DFT results

amorphous oxide of In and Ga in the atomic ratio 1:5, H atom (neighbours Ga at 1.68 Å (which has 3 O), Ga at 1.68 Å (3 O); nearest O at 2.68 and 2.70 Å; H at 2.23 Å) at an O vacancy holding two H (charge 0; as two H on metals; the missing O was bonded to 3 Ga; nearest metals Ga at 1.9 Å, Ga at 2.0 Å, Ga at 2.1 Å, Ga at 3.7 Å and Ga at 3.9 Å) / HSE06 on r²SCAN geometries (remark: such values missed their lab check, which had only other elements; a learned potential made the glass) / quadrupole coupling C_Q of ²H 0.089 MHz / field-gradient asymmetry η 0.25
In2O3 with an amorphous structure, H atom (of a hydroxyl; nearest O at 1.028 and 1.49 Å; its O has In at 2.16 Å (which has 6 O), In at 2.28 Å (5 O), In at 2.40 Å (6 O)) at interstitial H (charge -1; as a hydroxyl; nearest metals In at 2.3 Å, In at 2.7 Å, In at 2.7 Å, In at 2.8 Å and In at 3.1 Å) / r2SCAN (remark: such values missed their lab check, which had only other elements; a learned potential made the glass; it may ionize in a larger cell; metals trap two of the electrons, and in HSE06 such forms are almost never as stable as charge +1; includes a lasting rearrangement of the glass) / quadrupole coupling C_Q of ²H 0.140 MHz / field-gradient asymmetry η 0.13
amorphous In-Ga oxide (In:Ga = 1:2), H atom (neighbours Ga at 1.72 Å (which has 4 O), In at 1.93 Å (5 O); nearest O at 2.49 and 2.56 Å) at interstitial H (charge -1; as H on metal; nearest metals Ga at 1.7 Å, In at 1.9 Å, Ga at 3.0 Å, Ga at 3.3 Å and In at 3.3 Å) / HSE06 on r²SCAN geometries (remark: such values missed their lab check, which had only other elements; a learned potential made the glass; usually not the lowest form at this charge) / quadrupole coupling C_Q of ²H 0.065 MHz / field-gradient asymmetry η 0.21
amorphous oxide with a metal composition of In:Ga:Zn = 1:4:1, H atom (neighbours Zn at 1.67 Å (which has 3 O), Zn at 1.71 Å (3 O); nearest O at 2.62 and 2.64 Å) at an O vacancy holding two H (charge +2; as one H on metal and a hydroxyl; the missing O was bonded to 1 In, 1 Ga and 2 Zn; nearest metals Zn at 1.9 Å, Zn at 2.0 Å, Ga at 2.2 Å, In at 2.4 Å and Ga at 3.5 Å) / HSE06 on r²SCAN geometries (remark: such values missed their lab check, which had only other elements; a learned potential made the glass; the structure isn't a minimum in HSE06) / quadrupole coupling C_Q of ²H -0.043 MHz / field-gradient asymmetry η 0.64
amorphous oxide with a metal composition of In:Ga:Zn = 3:1:1, H atom (neighbours In at 1.73 Å (which has 4 O); nearest O at 2.47 and 2.71 Å) at an O vacancy holding one H (charge -1; as H on metal; the missing O was bonded to 2 In and 1 Ga; nearest metals In at 2.0 Å, Ga at 2.2 Å, In at 2.3 Å, In at 3.4 Å and Ga at 3.6 Å) / HSE06 on r²SCAN geometries (remark: such values missed their lab check, which had only other elements; a learned potential made the glass; metals trap two of the electrons, and in HSE06 such forms are almost never as stable as charge +1) / quadrupole coupling C_Q of ²H 0.056 MHz / field-gradient asymmetry η 0.11
amorphous Ga-Zn oxide (Ga:Zn = 1:5), H atom (of a hydroxyl; nearest O at 0.991 and 1.77 Å; its O has Zn at 1.92 Å (which has 4 O), Zn at 1.95 Å (4 O)) at interstitial H (charge +1; as a hydroxyl; nearest metals Zn at 2.5 Å, Zn at 2.5 Å, Zn at 2.6 Å, Zn at 2.8 Å and Zn at 2.9 Å) / HSE06 on r²SCAN geometries (remark: such values missed their lab check, which had only other elements; a learned potential made the glass; includes a lasting rearrangement of the glass) / quadrupole coupling C_Q of ²H 0.216 MHz / field-gradient asymmetry η 0.06
amorphous oxide with a metal composition of In:Ga:Zn = 1:1:2, H atom (of a hydroxyl; nearest O at 0.995 and 1.73 Å; its O has Zn at 2.09 Å (which has 4 O), In at 2.16 Å (6 O), In at 2.32 Å (5 O)) at interstitial H (charge +1; as a hydroxyl; nearest metals Zn at 2.5 Å, Zn at 2.5 Å, In at 2.7 Å, In at 2.7 Å and In at 2.7 Å) / LAK on r²SCAN geometries (remark: such values missed their lab check, which had only other elements; a learned potential made the glass; includes a lasting rearrangement of the glass) / quadrupole coupling C_Q of ²H 0.202 MHz / field-gradient asymmetry η 0.07
amorphous oxide with a metal composition of In:Ga:Zn = 5:1:6, H atom (neighbours In at 1.77 Å (which has 5 O), In at 1.90 Å (5 O); nearest O at 2.20 and 2.55 Å) at interstitial H (charge -1; as H on metal; nearest metals In at 1.8 Å, In at 1.9 Å, In at 2.8 Å, Ga at 3.1 Å and In at 3.5 Å) / LAK on r²SCAN geometries (remark: such values missed their lab check, which had only other elements; a learned potential made the glass; usually not the lowest form at this charge; includes a lasting rearrangement of the glass) / quadrupole coupling C_Q of ²H 0.068 MHz / field-gradient asymmetry η 0.31
amorphous oxide of Ga and Zn in the atomic ratio 2:1, H atom (neighbours Ga at 1.60 Å (which has 4 O), Zn at 1.79 Å (3 O); nearest O at 2.38 and 2.43 Å) at an O vacancy holding two H (charge 0; as two H on metals; the missing O was bonded to 2 Ga and 2 Zn; nearest metals Zn at 1.7 Å, Ga at 2.0 Å, Ga at 2.2 Å, Zn at 2.4 Å and Zn at 3.5 Å) / HSE06 on r²SCAN geometries (remark: such values missed their lab check, which had only other elements; a learned potential made the glass) / quadrupole coupling C_Q of ²H 0.093 MHz / field-gradient asymmetry η 0.04
amorphous oxide with a metal composition of In:Ga:Zn = 10:1:1, H atom (neighbours In at 1.82 Å (which has 5 O), In at 1.99 Å (4 O); nearest O at 2.60 and 2.66 Å) at an O vacancy with one H 2.6 Å away (charge -1; as H on metal; the missing O was bonded to 3 In; the metals nearest to the vacant site are In at 1.9 Å, In at 2.2 Å, In at 2.3 Å, In at 2.9 Å and Zn at 3.2 Å) / LAK on r²SCAN geometries (remark: such values missed their lab check, which had only other elements; a learned potential made the glass; it may ionize in a larger cell; metals trap two of the electrons, and in HSE06 such forms are almost never as stable as charge +1) / quadrupole coupling C_Q of ²H 0.064 MHz / field-gradient asymmetry η 0.23
amorphous oxide with a metal composition of In:Ga:Zn = 2:3:1, H atom (neighbours Ga at 1.69 Å (which has 3 O), In at 1.87 Å (4 O); nearest O at 2.71 and 2.73 Å) at an O vacancy holding two H (charge +2; as one H on metal and a hydroxyl; the missing O was bonded to 2 In and 1 Ga; nearest metals Ga at 1.8 Å, In at 2.1 Å, In at 2.5 Å, Ga at 2.9 Å and Zn at 3.1 Å) / HSE06 on r²SCAN geometries (remark: such values missed their lab check, which had only other elements; a learned potential made the glass) / quadrupole coupling C_Q of ²H 0.087 MHz / field-gradient asymmetry η 0.07
amorphous oxide of In and Ga in the atomic ratio 3:1, H atom (of a hydroxyl; nearest O at 0.972 and 2.11 Å; its O has In at 2.25 Å (which has 6 O), In at 2.25 Å (6 O), In at 2.63 Å (6 O)) at interstitial H (charge +1; as a hydroxyl; nearest metals Ga at 2.5 Å, In at 2.5 Å, In at 2.6 Å, In at 2.6 Å and In at 3.1 Å) / r2SCAN (remark: such values missed their lab check, which had only other elements; a learned potential made the glass) / quadrupole coupling C_Q of ²H 0.274 MHz / field-gradient asymmetry η 0.05
amorphous Ga-Zn oxide (Ga:Zn = 5:1), H atom (neighbours Ga at 1.69 Å (which has 4 O), Zn at 1.74 Å (4 O); nearest O at 2.44 and 2.53 Å) at an O vacancy holding two H (charge 0; as two H on metals; the missing O was bonded to 3 Ga; nearest metals Ga at 1.8 Å, Ga at 2.1 Å, Ga at 2.2 Å, Ga at 3.1 Å and Zn at 3.4 Å) / r2SCAN (remark: such values missed their lab check, which had only other elements; a learned potential made the glass) / quadrupole coupling C_Q of ²H 0.046 MHz / field-gradient asymmetry η 0.82
amorphous oxide with a metal composition of In:Ga:Zn = 1:3:2, H atom (neighbours Ga at 1.58 Å (which has 4 O), Zn at 2.08 Å (4 O); nearest O at 2.70 and 2.70 Å) at an O vacancy with one H 3.6 Å away (charge -1; as H on metal; the missing O was bonded to 1 Ga and 3 Zn; the metals nearest to the vacant site are Zn at 1.2 Å, Ga at 1.6 Å, Zn at 2.4 Å, Ga at 3.0 Å and Ga at 3.5 Å) / r2SCAN (remark: such values missed their lab check, which had only other elements; a learned potential made the glass; metals trap two of the electrons, and in HSE06 such forms are almost never as stable as charge +1) / quadrupole coupling C_Q of ²H 0.077 MHz / field-gradient asymmetry η 0.09
amorphous oxide of In and Zn in the atomic ratio 1:2, H atom (neighbours Zn at 1.66 Å (which has 3 O), Zn at 1.72 Å (5 O); nearest O at 2.39 and 2.65 Å) at interstitial H (charge -1; as H on metal; nearest metals Zn at 1.7 Å, Zn at 1.7 Å, Zn at 2.6 Å, Zn at 2.7 Å and Zn at 2.9 Å) / LAK on r²SCAN geometries (remark: such values missed their lab check, which had only other elements; a learned potential made the glass; usually not the lowest form at this charge; includes a lasting rearrangement of the glass) / quadrupole coupling C_Q of ²H -0.040 MHz / field-gradient asymmetry η 0.84
amorphous oxide with a metal composition of In:Ga:Zn = 3:2:1, H atom (of a hydroxyl; nearest O at 0.968 and 2.44 Å; its O has Ga at 1.92 Å (which has 5 O), In at 2.21 Å (6 O)) at interstitial H (charge -1; as a hydroxyl; nearest metals Ga at 2.4 Å, In at 2.8 Å, Zn at 2.9 Å, Zn at 3.0 Å and Ga at 3.6 Å) / HSE06 on r²SCAN geometries (remark: such values missed their lab check, which had only other elements; a learned potential made the glass; it may ionize in a larger cell; metals trap two of the electrons, and in HSE06 such forms are almost never as stable as charge +1; includes a lasting rearrangement of the glass) / quadrupole coupling C_Q of ²H 0.293 MHz / field-gradient asymmetry η 0.06
amorphous oxide with a metal composition of In:Ga:Zn = 5:1:3, H atom (of a hydroxyl; nearest O at 0.978 and 1.81 Å; its O has Zn at 2.04 Å (which has 4 O), Zn at 2.04 Å (4 O), In at 2.26 Å (6 O)) at interstitial H (charge -1; as a hydroxyl; nearest metals Zn at 2.6 Å, In at 2.6 Å, Ga at 2.6 Å, Zn at 2.6 Å and Ga at 2.7 Å) / LAK on r²SCAN geometries (remark: such values missed their lab check, which had only other elements; a learned potential made the glass; it may ionize in a larger cell; metals trap two of the electrons, and in HSE06 such forms are almost never as stable as charge +1; includes a lasting rearrangement of the glass) / quadrupole coupling C_Q of ²H 0.247 MHz / field-gradient asymmetry η 0.03
amorphous oxide with a metal composition of In:Ga:Zn = 4:1:1, H atom (neighbours In at 1.87 Å (which has 5 O), In at 2.04 Å (4 O); nearest O at 2.60 and 2.70 Å; H at 2.28 Å) at an O vacancy holding two H (charge 0; as two H on metals; the missing O was bonded to 4 In; nearest metals In at 2.1 Å, In at 2.2 Å, In at 2.3 Å, In at 2.4 Å and Ga at 3.2 Å) / HSE06 on r²SCAN geometries (remark: such values missed their lab check, which had only other elements; a learned potential made the glass) / quadrupole coupling C_Q of ²H 0.059 MHz / field-gradient asymmetry η 0.07
amorphous oxide with a metal composition of In:Ga:Zn = 2:1:3, H atom (of a hydroxyl; nearest O at 0.981 and 1.82 Å; its O has Zn at 2.02 Å (which has 5 O), In at 2.17 Å (6 O), Zn at 2.18 Å (5 O)) at interstitial H (charge +1; as a hydroxyl; nearest metals Zn at 2.4 Å, Ga at 2.4 Å, In at 2.4 Å, Zn at 2.6 Å and In at 2.7 Å) / r2SCAN (remark: such values missed their lab check, which had only other elements; a learned potential made the glass; includes a lasting rearrangement of the glass) / quadrupole coupling C_Q of ²H 0.242 MHz / field-gradient asymmetry η 0.08
amorphous oxide of Ga and Zn in the atomic ratio 1:1, H atom (of a hydroxyl; nearest O at 0.970 and 2.04 Å; its O has Zn at 1.96 Å (which has 5 O), Zn at 2.08 Å (4 O)) at interstitial H (charge -1; as a hydroxyl; nearest metals Ga at 2.5 Å, Zn at 2.6 Å, Zn at 2.8 Å, Zn at 2.8 Å and Ga at 3.1 Å) / HSE06 on r²SCAN geometries (remark: such values missed their lab check, which had only other elements; a learned potential made the glass; metals trap two of the electrons; includes a lasting rearrangement of the glass) / quadrupole coupling C_Q of ²H 0.279 MHz / field-gradient asymmetry η 0.08
amorphous oxide with a metal composition of In:Ga:Zn = 2:1:1, H atom (of a hydroxyl; nearest O at 0.983 and 2.06 Å; its O has Zn at 2.00 Å (which has 4 O), In at 2.26 Å (5 O), In at 2.40 Å (5 O)) at interstitial H (charge +1; as a hydroxyl; nearest metals Zn at 2.6 Å, In at 2.7 Å, In at 3.0 Å, In at 3.0 Å and In at 3.0 Å) / LAK on r²SCAN geometries (remark: such values missed their lab check, which had only other elements; a learned potential made the glass; includes a lasting rearrangement of the glass) / quadrupole coupling C_Q of ²H 0.244 MHz / field-gradient asymmetry η 0.05
amorphous In-Ga-Zn oxide (In:Ga:Zn = 1:1:4), H atom (neighbours In at 1.78 Å (which has 4 O), In at 2.10 Å (4 O), Zn at 2.19 Å (4 O); nearest O at 2.28 and 2.66 Å) at an O vacancy holding two H (charge 0; as two H on metals; the missing O was bonded to 1 In, 1 Ga and 2 Zn; nearest metals Ga at 1.8 Å, Zn at 2.1 Å, In at 2.4 Å, Zn at 2.6 Å and Ga at 3.3 Å) / LAK on r²SCAN geometries (remark: such values missed their lab check, which had only other elements; a learned potential made the glass) / quadrupole coupling C_Q of ²H 0.049 MHz / field-gradient asymmetry η 0.57
amorphous oxide with a metal composition of In:Ga:Zn = 1:3:6, H atom (of a hydroxyl; nearest O at 1.018 and 1.53 Å; its O has Ga at 1.86 Å (which has 4 O), Zn at 1.97 Å (4 O)) at interstitial H (charge +1; as a hydroxyl; nearest metals Ga at 2.2 Å, Zn at 2.3 Å, Zn at 2.3 Å, Zn at 2.7 Å and Zn at 2.8 Å) / HSE06 on r²SCAN geometries (remark: such values missed their lab check, which had only other elements; a learned potential made the glass; includes a lasting rearrangement of the glass) / quadrupole coupling C_Q of ²H 0.150 MHz / field-gradient asymmetry η 0.22
amorphous oxide of In and Zn in the atomic ratio 1:3, H atom (neighbours Zn at 1.66 Å (which has 3 O), In at 2.01 Å (3 O); nearest O at 2.53 and 2.56 Å) at an O vacancy holding one H (charge -1; as H on metal; the missing O was bonded to 1 In and 3 Zn; nearest metals In at 1.5 Å, Zn at 1.8 Å, Zn at 1.9 Å, Zn at 2.2 Å and In at 3.3 Å) / r2SCAN (remark: such values missed their lab check, which had only other elements; a learned potential made the glass; it may ionize in a larger cell; metals trap two of the electrons, and in HSE06 such forms are almost never as stable as charge +1) / quadrupole coupling C_Q of ²H 0.053 MHz / field-gradient asymmetry η 0.26